Simulation summary

Q: What does detailed balance with unit sticking on rev-vdW-DF2 give for the CH<sub>2</sub>CCH<sub>2</sub>/Ru(10-11) adsorption system (remark: this method missed its lab check on binding energies)?
A: The log10 of the desorption rate constant in s⁻¹ at 200 °C is -13.5, the log10 of the desorption rate constant in s⁻¹ at 300 °C is -8.1 and the log10 of the desorption rate constant in s⁻¹ at 400 °C is -4.3.